Simulation summary

compound & space group & system & theory & V/N [Å3/atom] \\
\hline
La3FeAl2O9 & P4/mmm & -2% biaxial strain in the (110) plane & GGA-PBEsol & 10.5 \\